Computed values

With HSE06, we obtain for a Ti interstitial in Si (silicon) (charge 0, spin 1, about C3v symmetry, nucleus: Si with 4 Si at 2.33 to 2.36 Å, 4.8 Å from the atom with the most spin, mean of 3 alike) (remark: the ground state is unsure; the isotropic part lacks core polarization) a ²⁹Si a$_{iso}$ of -15.3 MHz and a ²⁹Si dipolar hyperfine coupling T (A∥ = a$_{iso}$ + 2T) of -0.47 MHz.